First-principles data

Cs3ReO4 [Imm2]; AM05 (remark: doubtful: it includes the strain energy of another functional's geometry); formation enthalpy: -1.58 eV atom⁻¹
CS2 [Pbcn]; PET-OMAD-S+D3(BJ) (machine-learned potential); atomic volume: 23.1 Å3/atom
cinnabar-type HgO; r²SCAN0; theoretical bandgap energy: 3.02 eV [experimental value: HgO (Pnma): band gap = 2.21 eV (300 K)]
CaLa5S8 [I-4]; HSE06; c33: 129.8 GPa; c44: 33.13 GPa; ν (Hill average): 0.294; speed of sound (longitudinal, polycrystalline): 4.848 km/s; polycrystalline transverse sound velocity: 2.618 km/s; Debye temperature ΘD from the average sound velocity: 303.8 K